Computed values

Crystal	Space group	System	Theory	Remark	Result
cubic Laves phase ThRu₂	-	(001) biaxial strain, ε = +2%	PBEsol	-	strain energy 1.382 meV per atom; ⟨σ_∥⟩ (tension positive) 0.905 GPa
Pb₃SSe₂	Immm, orthorhombic	+2.4% equibiaxial strain in (001), other strain components zero	SevenNet-0 (machine-learned potential)	-	strain energy 9.898 meV per atom; ⟨σ_∥⟩ (tension positive) 2.153 GPa
HfSi₂O₆	C222, orthorhombic	[100]–[010] shear strain: +1.8%	PET-OMat-S (machine-learned potential)	-	strain energy 0.326 meV per atom; shear stress 0.365 GPa
hcp ruthenium	-	(101̄0) biaxial strain, ε = -2.4%	GFN1-xTB (tight binding)	-	strain energy 25.43 meV per atom; ⟨σ_∥⟩ (tension positive) -13.49 GPa
HfSeTe	P2/m, monoclinic	ε_[100] = -2.4%, uniaxial	PBE+D3(BJ)	-	strain energy 2.242 meV per atom; applied uniaxial stress (σ > 0 for tension) -1.177 GPa
PbCdS₂	Cm, monoclinic	ε_[001] = -0.75%, uniaxial	PET-OMat-S (machine-learned potential)	-	strain energy 0.230 meV per atom; applied uniaxial stress (σ > 0 for tension) -0.422 GPa
bismuth ferrite	R3c, rhombohedral	(0001) biaxial strain, ε = -0.5%	PET-OMat-S (machine-learned potential)	not the ground state	strain energy 0.591 meV per atom; ⟨σ_∥⟩ (tension positive) -1.467 GPa
BaSrTi2O6	Fm-3m	+1% biaxial strain in the (001) plane	PBEsol	-	strain energy 2.505 meV per atom; ⟨σ_∥⟩ (tension positive) 3.515 GPa